DFT results

1. Ir(acac)(CO)2 adsorbed on the (111) surface of Ir precovered by B at 23.0 per nm², 1.61 nm² cell, acac: acetylacetonate: rev-vdW-DF2 (remark: the layer has a lower arrangement that the search missed; the search may have missed a lower arrangement of the layer) longest Ir–C bond in the adsorbed species 2.21 angstrom